Computed values

Crystal	Space group	Functional	Result
CrHfF₆	I4/mmm, tetragonal	r²SCAN+U	density 4.13 g/cm³; energy above competing phases 34 meV/atom
BaInAlTe₄	P4/nbm, tetragonal	r²SCAN+rVV10	density 5.05 g/cm³; energy above competing phases 3 meV/atom; cohesive energy 3.67 eV/atom